First-principles data

Compound; Symmetry; System; Functional; Remark; Strain-induced shift in formation energy under +2% in-plane biaxial strain on (001), q = -1, EF = E_VBM [meV]
monoclinic HfO2; P21/c; Ca on Hf's site next to interstitial Li, in its lowest form at each charge; HSE06; "it may have changed its form; not checked against measurements"; -366